Simulation summary

Crystal & Symmetry & Case & expt. & Method & Remark & Result \\
\hline
zinc orthotitanate (Zn₂TiO₄) & P4₃22 & - & Zn2TiO4 (cubic inverse spinel, Fd-3m): optical gap 3.56 eV (direct Tauc plot, phase assigned within multiphase powder, diffuse reflectance Tauc plot) & DD-r2SCANH & - & calculated largest Eg near the Fermi energy 4.579 eV; calculated gap between the highest occupied and lowest unoccupied levels 4.579 eV \\
chromium(III) oxychloride (CrOCl) & - & 2D form & - & PBEsol & - & maximum site-projected spin moment 2.832 Bohr magnetons \\
Tl₅LaS₄(110) surface & C2/m & 8.1-Å-thick slab & - & r2SCAN & - & electron affinity 3.42 eV \\
BiMnCsCl₆(112̄0) surface & P312 & 3.4-Å-thick slab & - & AM05 & doubtful: it includes the strain energy of another functional's geometry & specific surface energy 0.15 J/m^2 \\
Cd₃AsCl₂Br & Pm & - & - & LDA & - & calculated largest Eg near the Fermi energy 0.651 eV; calculated gap between the highest occupied and lowest unoccupied levels 0.651 eV \\
V₂TaHfGe₂ & P4mm & substitutional Sc on the Hf site, 1 out of 4 & - & r2SCAN+D3(BJ)-ATM & - & energy of substitution -0.10 eV \\
BeCN₂ & - & (100)-cut slab, thickness ≈ 9 Å, indices referred to the ordered cell & - & WC & - & ionization energy 5.93 eV \\
Zn₂HgMgS₄(112̄0) surface & R3m & 3.9-Å-thick slab & - & r2SCAN & - & ionization energy 6.40 eV \\
Sc₂La₂N₂O₃ & Cm & - & - & PBEsol & - & CBM effective mass 1.15 mₑ \\
Ag2CuAl2 & R-3m & (10-11) surface, 4.9 Å film & - & EAM (force field) & - & specific surface energy 1.18 J/m^2 \\
Li3Ba2TaN4 & C2/c & (001) surface, 19.2 Å film & - & PBEsol & - & electron affinity 1.35 eV \\
Pt₂TiSe₃Te₃ & P3m1 & substitutional P on the Te site (site 1 of 3), 1 out of 12 & - & PBEsol+DMFT & - & largest paramagnetic-state d-shell local moment at long times 0.451 Bohr magnetons; max. instantaneous d moment 1.503 Bohr magnetons \\
Co₄CaAs₂ & - & (100)-cut slab, film thickness ~14 Å, plane indexed on the ordered lattice, P replacing the outermost As atoms & - & HSE06 & doubtful: the cells may be in different spin or electronic states, so their differences needn't come from the stated change & average DOS within approximately ±0.2 eV of the Fermi level 0.160 states/eV per atom; spin polarization around the Fermi energy 35.67 %; maximum site-projected spin moment 1.904 Bohr magnetons \\
Co₂Rh₇ & P3̄1m & - & - & SevenNet-l3i5 (machine-learned potential) & not the ground state; without LO-TO splitting & ω_max(Γ) 235 cm^-1 \\
Mn₅Si & P6̄2m & neutral antisite Si on the Mn sublattice (next to 10 Mn and 2 Si), supercell of 36 atoms, under manganese-rich conditions & - & PBEsol & - & formation enthalpy 0.45 eV \\
ordered Cs₁.₅Rb₀.₅Te & P4̄m2 & neutral vacancy on the Cs sublattice (site 1 of 3), 24 atoms per supercell & - & r2SCAN & - & net spin magnetic moment per cell 0.997 Bohr magnetons; maximum site-projected spin moment 0.138 Bohr magnetons \\